Task: estimate the binary-encounter-Bethe (BEB) theory on G0W0 levels//ωB97X-D3(BJ) result for gaseous CH2tBu (name: neopentyl radical) (remark: not checked against measurements).
Answer: electron-impact total ionization cross section (TICS) at 10 eV 0.156 Å², electron-impact total ionization cross section (TICS) at 12 eV 0.379 Å², electron-impact total ionization cross section (TICS) at 15 eV 1.71 Å², electron-impact total ionization cross section (TICS) at 20 eV 5.07 Å², electron-impact total ionization cross section (TICS) at 30 eV 10.0 Å² and electron-impact total ionization cross section (TICS) at 50 eV 14.0 Å²

Task: estimate the binary-encounter-Bethe (BEB) theory on G0W0 levels//ωB97X-D3(BJ) result for gaseous IrCl2(NH2) (name: amidodichloroiridium) (remark: not checked against measurements).
Answer: electron-impact total ionization cross section (TICS) at 10 eV 0.452 Å², electron-impact total ionization cross section (TICS) at 12 eV 1.32 Å², electron-impact total ionization cross section (TICS) at 15 eV 3.66 Å², electron-impact total ionization cross section (TICS) at 20 eV 7.50 Å², electron-impact total ionization cross section (TICS) at 30 eV 12.4 Å² and electron-impact total ionization cross section (TICS) at 50 eV 16.2 Å²

Q: What does binary-encounter-Bethe (BEB) theory on G0W0 levels//ωB97X-D3(BJ) give for gaseous FeCl(CO)4 (name: tetracarbonylchloroiron) (remark: not checked against measurements)?
A: The electron-impact total ionization cross section (TICS) at 10 eV is 0.185 Å², the electron-impact total ionization cross section (TICS) at 12 eV is 0.897 Å², the electron-impact total ionization cross section (TICS) at 15 eV is 2.18 Å², the electron-impact total ionization cross section (TICS) at 20 eV is 5.08 Å², the electron-impact total ionization cross section (TICS) at 30 eV is 10.7 Å² and the electron-impact total ionization cross section (TICS) at 50 eV is 16.3 Å².

Q: What does binary-encounter-Bethe (BEB) theory on G0W0 levels//ωB97X-D3(BJ) give for gaseous GaMe3(NMe3) (name: trimethyl(trimethylamine)gallium) (remark: not checked against measurements)?
A: The electron-impact total ionization cross section (TICS) at 10 eV is 0.328 Å², the electron-impact total ionization cross section (TICS) at 12 eV is 1.15 Å², the electron-impact total ionization cross section (TICS) at 15 eV is 3.55 Å², the electron-impact total ionization cross section (TICS) at 20 eV is 9.09 Å², the electron-impact total ionization cross section (TICS) at 30 eV is 17.1 Å² and the electron-impact total ionization cross section (TICS) at 50 eV is 23.4 Å².

Task: estimate the binary-encounter-Bethe (BEB) theory on G0W0 levels//ωB97X-D3(BJ) result for gaseous HfS2 (name: hafnium disulfide) (remark: not checked against measurements).
Answer: electron-impact total ionization cross section (TICS) at 10 eV 0.706 Å², electron-impact total ionization cross section (TICS) at 12 eV 2.98 Å², electron-impact total ionization cross section (TICS) at 15 eV 6.03 Å², electron-impact total ionization cross section (TICS) at 20 eV 9.54 Å², electron-impact total ionization cross section (TICS) at 30 eV 13.4 Å² and electron-impact total ionization cross section (TICS) at 50 eV 15.1 Å²

Task: estimate the binary-encounter-Bethe (BEB) theory on G0W0 levels//ωB97X-D3(BJ) result for gaseous ReCl4 (name: rhenium tetrachloride) (remark: not checked against measurements).
Answer: electron-impact total ionization cross section (TICS) at 10 eV 0.126 Å², electron-impact total ionization cross section (TICS) at 12 eV 0.553 Å², electron-impact total ionization cross section (TICS) at 15 eV 2.76 Å², electron-impact total ionization cross section (TICS) at 20 eV 7.54 Å², electron-impact total ionization cross section (TICS) at 30 eV 13.6 Å² and electron-impact total ionization cross section (TICS) at 50 eV 18.1 Å²

Task: estimate the binary-encounter-Bethe (BEB) theory on G0W0 levels//ωB97X-D3(BJ) result for gaseous RhHCl (name: chlorohydridorhodium) (remark: not checked against measurements).
Answer: electron-impact total ionization cross section (TICS) at 10 eV 0.119 Å², electron-impact total ionization cross section (TICS) at 12 eV 0.800 Å², electron-impact total ionization cross section (TICS) at 15 eV 2.52 Å², electron-impact total ionization cross section (TICS) at 20 eV 5.00 Å², electron-impact total ionization cross section (TICS) at 30 eV 8.03 Å² and electron-impact total ionization cross section (TICS) at 50 eV 10.3 Å²

Task: estimate the binary-encounter-Bethe (BEB) theory on Hartree-Fock orbitals with an ωB97M-V threshold result for gaseous Nb(SiMe3)Cl4 (name: tetrachloro(trimethylsilyl)niobium) (remark: not checked against measurements).
Answer: electron-impact total ionization cross section (TICS) at 10 eV 0.203 Å², electron-impact total ionization cross section (TICS) at 12 eV 0.559 Å², electron-impact total ionization cross section (TICS) at 15 eV 2.84 Å², electron-impact total ionization cross section (TICS) at 20 eV 9.56 Å², electron-impact total ionization cross section (TICS) at 30 eV 18.7 Å² and electron-impact total ionization cross section (TICS) at 50 eV 26.0 Å²